Q: What does HSE06 hybrid DFT give for magnesium boronitride (Mg₃BN₃) [P4/mmm, no. 123] ((001)-plane biaxial strain: -2%)?
A: The strong-absorption onset (α = 10 μm⁻¹) is 4.646 eV, the power reflection coefficient at 589 nm is 12.79 %, the RI at 589 nm is 2.110, the absorption index k at 589 nm is 0.077, the RI at 193 nm is 2.254 and the absorption index k at 193 nm is 0.501.

Experiment gives SrO (rock-salt, Fm-3m) a refractive index of 1.87 (at 589 nm).
Q: What does r2SCAN meta-GGA give for strontium monoxide (SrO) [P6₃/mmc, no. 194]?
A: The strong-absorption onset (α = 10 μm⁻¹) is 4.261 eV, the power reflection coefficient at 589 nm is 10.77 %, the RI at 589 nm is 1.977, the absorption index k at 589 nm is 0.000, the RI at 193 nm is 1.784 and the absorption index k at 193 nm is 0.936.

Task: estimate the DFT (PBEsol) result for Rb₂SnH₅F [I4mm, no. 107] (+1.5% uniaxial deformation along [100]).
Answer: strong-absorption onset (α = 10 μm⁻¹) 4.366 eV, power reflection coefficient at 589 nm 9.578 %, RI at 589 nm 1.896, absorption index k at 589 nm 0.000, RI at 193 nm 1.914 and absorption index k at 193 nm 1.310

Experimentally, unstrained AgInSe2 (chalcopyrite, I-42d) has a refractive index of 2.62 (at 10600 nm).
Task: estimate the evGW0@r2SCAN result for chalcopyrite AISe [I4̄2d, no. 122] (+0.8% uniaxial deformation along [001]).
Answer: strong-absorption onset (α = 10 μm⁻¹) 2.126 eV, power reflection coefficient at 589 nm 25.23 %, RI at 589 nm 2.938, absorption index k at 589 nm 0.457, RI at 193 nm 2.430 and absorption index k at 193 nm 1.619

Q: What does r2SCAN meta-GGA give for ordered In₀.₆Al₀.₄Sb [R3m, no. 160]?
A: The strong-absorption onset (α = 10 μm⁻¹) is 1.804 eV, the power reflection coefficient at 589 nm is 42.20 %, the RI at 589 nm is 4.334, the absorption index k at 589 nm is 1.242, the RI at 193 nm is 0.802 and the absorption index k at 193 nm is 2.175.

Q: What does B3PW91 give for barium lithium orthosilicate (Li₂BaSiO₄) [I4̄2m, no. 121] ((100)-plane biaxial strain: -1%)?
A: The strong-absorption onset (α = 10 μm⁻¹) is 7.948 eV, the power reflection coefficient at 589 nm is 6.635 %, the RI at 589 nm is 1.694, the absorption index k at 589 nm is 0.000, the RI at 193 nm is 1.898 and the absorption index k at 193 nm is 0.000.

Task: estimate the DFT (PBEsol) result for CaSeF₆ [C2/m, no. 12].
Answer: strong-absorption onset (α = 10 μm⁻¹) 4.685 eV, power reflection coefficient at 589 nm 6.695 %, RI at 589 nm 1.698, absorption index k at 589 nm 0.000, RI at 193 nm 1.766 and absorption index k at 193 nm 0.031

Q: What does r2SCAN meta-GGA give for perovskite yttrium orthoscandate (-1% uniaxial deformation along [001])?
A: The strong-absorption onset (α = 10 μm⁻¹) is 5.448 eV, the power reflection coefficient at 589 nm is 12.90 %, the RI at 589 nm is 2.121, the absorption index k at 589 nm is 0.000, the RI at 193 nm is 2.854 and the absorption index k at 193 nm is 0.987.

Q: What does DFT (PBEsol) give for LuScC3N6 [Cm]?
A: The strong-absorption onset (α = 10 μm⁻¹) is 3.173 eV, the power reflection coefficient at 589 nm is 21.51 %, the RI at 589 nm is 2.730, the absorption index k at 589 nm is 0.009, the RI at 193 nm is 2.164 and the absorption index k at 193 nm is 1.385.

Q: What does DFT (PBEsol) give for NaCuSe (sodium copper selenide) [Cmme, no. 67]?
A: The strong-absorption onset (α = 10 μm⁻¹) is 2.854 eV, the power reflection coefficient at 589 nm is 21.45 %, the RI at 589 nm is 2.725, the absorption index k at 589 nm is 0.019, the RI at 193 nm is 1.444 and the absorption index k at 193 nm is 1.430.

Q: What does DD-r2SCANH give for K₂PdF₃Cl [Amm2, no. 38]?
A: The strong-absorption onset (α = 10 μm⁻¹) is 8.624 eV, the power reflection coefficient at 589 nm is 4.048 %, the RI at 589 nm is 1.504, the absorption index k at 589 nm is 0.000, the RI at 193 nm is 1.639 and the absorption index k at 193 nm is 0.005.

In the lab, unstrained ZnS (phase not stated) shows a refractive index of 2.3 (visible spectrum).
Task: estimate the DD-PBE0 result for 4H-zinc monosulfide [P6₃mc, no. 186] ((112̄0)-plane biaxial strain: +1%, cell clamped out of plane).
Answer: strong-absorption onset (α = 10 μm⁻¹) 4.506 eV, power reflection coefficient at 589 nm 16.63 %, RI at 589 nm 2.377, absorption index k at 589 nm 0.000, RI at 193 nm 3.035 and absorption index k at 193 nm 1.351

Q: What does GW (G0W0@HSE06) give for ordered K₂Na₀.₅Li₀.₅BP₂ [Cm, no. 8]?
A: The strong-absorption onset (α = 10 μm⁻¹) is 3.936 eV, the power reflection coefficient at 589 nm is 13.64 %, the RI at 589 nm is 2.171, the absorption index k at 589 nm is 0.000, the RI at 193 nm is 1.819 and the absorption index k at 193 nm is 0.991.

Task: estimate the DFT (PBEsol) result for Cd₄Hf₃SnO₁₂ (cadmium hafnium tin oxide) [P1̄, no. 2] (-1.5% uniaxial deformation along [001]).
Answer: strong-absorption onset (α = 10 μm⁻¹) 3.681 eV, power reflection coefficient at 589 nm 16.78 %, RI at 589 nm 2.388, absorption index k at 589 nm 0.001, RI at 193 nm 2.380 and absorption index k at 193 nm 1.411

Task: estimate the HSE06+D3 result for TiSHBr [R3m] (on the lattice of TiSHCl).
Answer: strong-absorption onset (α = 10 μm⁻¹) 2.376 eV, power reflection coefficient at 589 nm 29.18 %, RI at 589 nm 3.349, absorption index k at 589 nm 0.006, RI at 193 nm 1.520 and absorption index k at 193 nm 2.135

Q: What does HSE06+D3(BJ) give for chromium disulfide (CrS₂) [Fmm2, no. 42] (same cell size and shape as VS₂)?
A: The strong-absorption onset (α = 10 μm⁻¹) is 1.076 eV, the power reflection coefficient at 589 nm is 52.49 %, the RI at 589 nm is 4.761, the absorption index k at 589 nm is 2.627, the RI at 193 nm is 0.947 and the absorption index k at 193 nm is 1.724.